Simulation summary

Calculations on the Al_Rh-C_i pair in cubic Rh [Fm3̄m, #225] (108-site cell, d_pair = 4.27 Å, 1 host neighbor in common, CN(C–Rh) = 6) with r2SCAN meta-GGA yield a d_min(C-Rh) of 2.00 angstrom.